{"compound": "tetragonal LiO2", "space_group": "P42/mnm", "method": "RPA@r2SCAN", "E − E(Pnnm) [meV/atom]": 172.9}
{"compound": "rhombohedral Zr2VCr2N5", "space_group": "R3m", "method": "r2SCAN", "magnetic moment per atom [μB/atom]": 0.61}
{"compound": "hexagonal GdCdGa", "space_group": "P63/mmc", "system": "lattice fixed to that of GdZnGa", "method": "r2SCAN", "magnetic moment per atom [μB/atom]": 2.46}
{"compound": "InAl3P2Sb2", "space_group": "Cmm2", "method": "HSE06", "computed direct gap E_g,dir [eV]": 1.100}
{"compound": "orthorhombic Eu2CuAu3Si4", "space_group": "C222", "method": "PET-OMat-S (machine-learned potential)", "mean atomic volume [Å^3/atom]": 18.9}
{"compound": "rhombohedral Mg2ZrPbO6", "space_group": "R3", "system": "lattice fixed to that of Mg2ZrSnO6", "method": "HSE06", "computed direct gap E_g,dir [eV]": 4.281}
{"compound": "Zn4SSe3", "space_group": "Amm2", "method": "HSE06", "computed direct gap E_g,dir [eV]": 2.528}
{"compound": "Cd2HgSe3", "space_group": "Imm2", "method": "M05-2X", "computed band gap [eV]": 3.07}